compound, symmetry, system, theory, remark, E_f [eV per atom], measured
Au₄Li₃, Immm, -, DFT (LDA), doubtful: it includes the strain energy of another functional's geometry, -0.5, -
Sb₂SnSrZn, Cmc2₁, -, DFT (LDA), -, -0.4, -
Ga₂Mg₂S₂Se₃, P3̄m1, "two-dimensional (2D) nanosheet, thickness 1 layer", DFT (LDA), doubtful: it includes the strain energy of another functional's geometry, -1.0, -
Nb₃TaTe₄Ti₄, I4mm, -, rev-vdW-DF2, -, -0.4, -
AsCsPb, R3m, -, PET-OMAD-S+D3(BJ) (machine-learned potential), -, -0.3, -
CaS₂Sr, I4₁/amd, -, DFT (LDA), doubtful: it includes the strain energy of another functional's geometry, -2.3, -
F₃Li₂Rb, I4/mmm, -, DFT (r2SCAN), -, -3.1, -
Ge₃NiRu₃Zr₂, Amm2, -, MS1, -, -0.6, -
BaMgAg, I4/mmm, -, PET-OMAD-S (machine-learned potential), -, -0.2, -
Au₃Ge₂Sn₂, C2/m, -, AM05, doubtful: it includes the strain energy of another functional's geometry, 0.0, -
SrScPt2Zn, I-4m2, -, DFT (r2SCAN), -, -1.0, -
ScAlGe, Cmcm, -, PET-MAD-S 1.6 (machine-learned potential), -, -0.6, -
Ca3Ag3AsP2, P-6, -, DFT (LDA), -, -0.9, -
BaAlSnH, P3m1, -, PET-OMat-S (machine-learned potential), -, -0.5, -
δ-AlLiO₂, -, -, DFT-PBEsol, -, -2.8, AlLiO2 (phase not stated): formation enthalpy = -1188.7 kJ/mol (298 K)
Zr2TiSnO8, C222, -, DFT (LDA), doubtful: it includes the strain energy of another functional's geometry, -3.2, -
AlGeO₃, P3̄1m, -, DFT (LDA), -, -2.6, -
As₃MgRh₆Si, P6̄m2, -, DFT (r2SCAN), -, -0.7, -
Cr₂MoN₄V, P6̄m2, -, hybrid DFT (HSE06), doubtful: it includes the strain energy of another functional's geometry, -0.4, -
Ir₂V₅Zr, P4̄m2, -, DFT (r2SCAN), -, -0.5, -
CuInMgTe₃, Cm, -, DFT (LDA), doubtful: it includes the strain energy of another functional's geometry, -0.4, -
InPd₄Pt₂, C2/m, -, mBEEF, doubtful: it includes the strain energy of another functional's geometry, -0.3, -
GaNb₃Ru₄, R3̄m, -, hybrid DFT (HSE06), -, -0.5, -
Ag₂CdS₂Se₂Sn, P1, -, hybrid DFT (HSE06), -, -0.4, -